We ran HSE06 hybrid DFT on Pb₂LuSbO₆ (R3, no. 146) and found that its calculated energy band gap is 4.13 eV. We ran DD-r2SCANH with spin-orbit coupling on SrSiO3 (Pm-3m) and found that its calculated energy band gap is 6.29 eV. We ran HSE06 hybrid DFT on NaCaSb (sodium calcium antimonide) (F-43m, no. 216) and found that its calculated energy band gap is 2.20 eV. When Rb₃As₇ (rubidium arsenide) (P-1, no. 2) is calculated with DD-RSH-CAM with spin-orbit coupling, the calculated energy band gap is 2.66 eV.